Calculated properties

marcasite-type nickel diantimonide, under biaxial strain of +1.6% in the (010) plane; r2SCAN; lowest zone-center optical phonon frequency (negative if imaginary) 84.78 cm^-1
rocksalt sodium bromide, under biaxial strain of +4.5% in the (001) plane; PW91; lowest zone-center optical phonon frequency (negative if imaginary) 77.47 cm^-1
w-boron nitride in #186, +1.5% equibiaxial strain in (0001), other strain components zero; PET-OMAD-S (machine-learned potential); lowest zone-center optical phonon frequency (negative if imaginary) 435.2 cm^-1
In2Ga3As5 in C2; PET-MAD-S 1.6+D3(BJ) (machine-learned potential); lowest zone-center optical phonon frequency (negative if imaginary) 73.19 cm^-1
In4P2AsSb in #115, under 6 GPa; GFN1-xTB (tight binding); lowest zone-center optical phonon frequency (negative if imaginary) -52.69 cm^-1
ReTeMo2O12 in #107; PET-OMAD-S (machine-learned potential); lowest zone-center optical phonon frequency (negative if imaginary) -268.4 cm^-1
scandium indium nitride ScInN2 in #166, ε = -4.5% along [0001], all other strain components zero; PBEsol; lowest zone-center optical phonon frequency (negative if imaginary) 160.0 cm^-1; relative permittivity ε_r (electronic contribution, averaged over directions) 8.926
GeSi3 in #12, under 3 GPa; Tersoff (force field); lowest zone-center optical phonon frequency (negative if imaginary) 142.0 cm^-1
SnGeO4 in Cmmm, -2% biaxial strain in the (001) plane; CHGNet 0.3.0 (machine-learned potential); lowest zone-center optical phonon frequency (negative if imaginary) 50.51 cm^-1
thorium osmium silicide ThOs2Si2 in #139; SevenNet-0 (machine-learned potential); lowest zone-center optical phonon frequency (negative if imaginary) 58.52 cm^-1
lead lanthanum niobium oxide Pb2LaNbO6 in #25; MACE-MPA-0 (machine-learned potential); lowest zone-center optical phonon frequency (negative if imaginary) -111.2 cm^-1
Sc6AlN7 in R-3m; PET-OMAD-S+D3(BJ) (machine-learned potential); lowest zone-center optical phonon frequency (negative if imaginary) 101.7 cm^-1